1. BiCsPd in P21/m: rev-vdW-DF2 volume 35.4 Å³/atom
2. GaIn3O6 in Pnma: the study of doping limits (r2SCAN, against HSE06's band edges) n-type doping limit below the conduction-band bottom -2.05 eV
3. KMnSe2 in I-42d: r2SCAN volume 28.0 Å³/atom
4. BCoNi in P4/mbm: r2SCAN shear modulus 124 GPa, Young's modulus 323 GPa
5. PrRu2Si2 in P4/nmm, (112) surface: r2SCAN work function 4.08 eV
6. Al3Ge2Pt6Si in P21, (100) slab: r2SCAN surface energy 1.35 J/m2
7. CeTh3O8 in C2/m, ion: Cu, by: interstitial, directions: 1: r2SCAN (on a learned potential's structures, which DFT didn't relax again where its forces were small, with any size correction from that potential's own relaxations) migration barrier for interstitial Cu along the easiest path 3.01 eV
8. Co11Fe7 in Cmmm, compare: mixture: LDA volume in LDA 10.44 Å³ per atom, formation energy in LDA 0.126 eV per atom, largest moment on an atom in LDA 2.56 μB